| crystal | space group | case | theory | remark | heat of formation [eV/atom] |
|---|---|---|---|---|---|
| ordered Hg0.5Zn0.5S0.5Se0.5 | P222_1 | - | PET-MAD-S 1.6 (machine-learned potential) | - | -0.6 |
| Li2MgCd3Sc2Te8 | C2 | - | PET-OMat-S (machine-learned potential) | - | -0.8 |
| MoPt8 | I4/mmm | - | PET-OMat-S (machine-learned potential) | - | -0.2 |
| Hf2TaS4Se2 | C2/m | ultrathin sheet, 1-layer-thick film | HSE06+D3(BJ) | doubtful: it includes the strain energy of another functional's geometry | -1.4 |
| Zr4Pd2Bi5Sb | Fmm2 | - | DFT (r2SCAN) | - | -0.4 |
| Nb3Rh7 | C2/m | - | hybrid DFT (HSE06) | doubtful: it includes the strain energy of another functional's geometry | -0.7 |
| Ti3C2N | Immm | - | SevenNet-0 (machine-learned potential) | - | -1.3 |
| Ti8In2C3N3 | P-3m1 | - | PET-OMAD-S (machine-learned potential) | - | -1.2 |
| Mn2Fe5Al | I4/mmm | - | DFT-PBEsol | - | -0.1 |
| Cu3NiTe3Se | R3m | - | MACE-MPA-0 (machine-learned potential) | - | -0.1 |
| cubic Laves phase ZrNi2 | - | - | DFT (LDA) | doubtful: it includes the strain energy of another functional's geometry | -0.4 |
| La6PS5 | C2/m | - | DFT-PBEsol | - | -2.2 |
| PbAl2ZrO6 | P-3m1 | - | DFT-PBEsol | - | -2.6 |
| Ca2LaN2 | R-3m | - | PET-OMAD-S (machine-learned potential) | - | -0.9 |
| Au4Li3 | Immm | - | PET-MAD-S 1.6 (machine-learned potential) | - | -0.5 |
| Ge6TeSe3S2 | P1 | - | DFT-PBEsol | - | -0.2 |
| Au6In2Bi3Sb | Pm | - | hybrid DFT (HSE06) | doubtful: it includes the strain energy of another functional's geometry | -0.1 |
| ZrTaC2 | Pmmn | - | hybrid DFT (HSE06) | doubtful: it includes the strain energy of another functional's geometry | -0.9 |
| ordered Ti2MnRh2AuAl0.5Ga1.5 | Fmm2 | - | PET-OMat-S (machine-learned potential) | - | -0.6 |
| LaPtAlSi2 | I4mm | - | r²SCAN+SOC | - | -0.9 |
| Rb2PdI6 | I4/m | - | DFT (r2SCAN) | - | -1.1 |
| RuRh5Al6 | Immm | - | hybrid DFT (HSE06) | doubtful: it includes the strain energy of another functional's geometry | -1.3 |
| Fe7Co5Ni2 | P4/mmm | - | WC | - | 0.0 |
| CsF2 | I4/mmm | - | SevenNet-l3i5 (machine-learned potential) | doubtful: it relaxed to a cell whose proportions differ from the given one's by over 8% | -1.9 |